DFT results

Compound, Space group, Theory, Remark, Energy of mixing from SiO2 and GeO2 in the P6222 structure [meV/atom]
Si2GeO6, C222, WC, doubtful: it includes the strain energy of another functional's geometry, 3.964